compound	space group	system	functional	result	observed
Sn3W2O9	P63/m	-	r2SCAN	atomic volume 16.9 Å3/atom	-
NaBi3Ge2As6O24	P-3	temperature: 300	Boltzmann equation in the hybrid HSE06	average κ$_{L}$ at 300 K (HSE06, BTE) 4.73 W m-1 K-1; LTC in the most thermally resistive direction at 300 K from the phonon Boltzmann equation at the HSE06 level 1.09 W m-1 K-1; lattice thermal conductivity anisotropy ratio κ$_{max}$/κ$_{min}$ at 300 K (BTE, HSE06) 6.01; average phonon linewidth-to-frequency ratio at 300 K from the Boltzmann transport equation with HSE06 1.34 %; coherence fraction κ$_{C}$/κ$_{L}$ at 300 K (HSE06, BTE) 11.04 %	-
C$_{2}$Mo$_{3}$	Pnnm	-	anisotropic Eliashberg theory in r2SCAN	T$_{c}$ (anisotropic Eliashberg, r2SCAN) 11.0 K	C2Mo3 (complex hexagonal, P63/mmc): superconducting temperature = 8 K (transition midpoint)
In$_{3}$O$_{6}$Sn	Ia$\bar{3}$	-	r2SCAN+rVV10	polarization contrast in reflectance at 633 nm 0 points; imaginary part of the interband dielectric function averaged over 800–2500 nm 1.7; volume-normalized absorption cross-section of a small spherical particle in water, averaged over λ = 700–1350 nm 40.6 μm² per μm³; volume-normalized absorption cross-section of a small spherical particle in water, averaged over λ = 400–700 nm 2.8 μm² per μm³	-
ZnO	F-43m	temperature: 300	Boltzmann equation in the hybrid HSE06	average κ$_{L}$ at 300 K (HSE06, BTE) 59.47 W m-1 K-1; LTC in the most thermally resistive direction at 300 K from the phonon Boltzmann equation at the HSE06 level 59.47 W m-1 K-1; lattice thermal conductivity anisotropy ratio κ$_{max}$/κ$_{min}$ at 300 K (BTE, HSE06) 1.00; average phonon linewidth-to-frequency ratio at 300 K from the Boltzmann transport equation with HSE06 0.82 %; coherence fraction κ$_{C}$/κ$_{L}$ at 300 K (HSE06, BTE) 0.66 %	ZnO (wurtzite, P63mc): thermal conductivity = 0.54 W/(cm K) (300 K)
K$_{4}$ORb$_{2}$	I4/mmm	-	r2SCAN	ratio of the second-largest to the largest principal plasma energy 1; solar absorptance of a flat surface 31 %; luminous transmittance in daylight (10 nm film) 92 %; −ε′/ε″ (633 nm) 2.43; reflectance (633 nm) 68 %; polarization contrast in reflectance at 633 nm 3 points	-
AlB$_{2}$MoW	Cmcm	-	r2SCAN	volumetric mass density 9.86 g/cm3; energy above the convex hull of competing phases 51 meV atom⁻¹; cohesive energy 6.30 eV per atom; density of states at the Fermi energy 0.34 per eV per atom	-
Co$_{2}$KNi$_{4}$O$_{12}$Rb	C2/m	temperature: 300	r2SCAN+U	r²SCAN+U Boltzmann transport lattice thermal conductivity κ$_{lat}$ along [001] at 300 K 5.14 W m-1 K-1	-
AlGa$_{3}$La$_{2}$N$_{6}$	P1	-	an optimally tuned hybrid (PBE-based, with a spin-orbit correction)	offset of the lowest direct gap above the band gap, calculated with the optimally tuned hybrid 0.31 eV	-
AuRb	Fm$\bar{3}$m	temperature: 300, bands: hse06, carriers: holes, doping: 19	perturbation theory (r2SCAN)	ε$_{inf}$ specified in the AMSET settings 4.0	-
NiP$_{2}$	Pnnm	spin-orbit: if heavy	phonons alone in r2SCAN, at 300 K	r2SCAN electron-phonon resistivity at 300 K, SOC-corrected where applicable 17.79 uOhm cm; electronic mean free path ℓ at T = 300 K from r²SCAN, with any spin–orbit coupling correction included 27.2 nm	-
FePPd	P$\bar{6}$2m	-	Meep, on r2SCAN	polarization extinction ratio (PER) of the wire grid at 193 nm 28.2 dB; wire-grid transmittance T at λ = 193 nm 28 %	-